DFT results

crystal & symmetry & method & result & experimental value \\
\hline
cubic niobium metal & Im$\bar{3}$m & PBEsol & crystal density 8.854 g/cm3; length of lattice vector a 3.266 angstrom & density = 8.57 g/cm³ (bc cubic, 293 K), a = 3.3 Å (293 K, X-ray diffraction) \\
tetragonal RbCdSb & P4/nmm & PET-OMAD-S+D3(BJ) (machine-learned potential) & lowest optical phonon frequency at Γ (imaginary shown as negative) 39.24 1/cm & - \\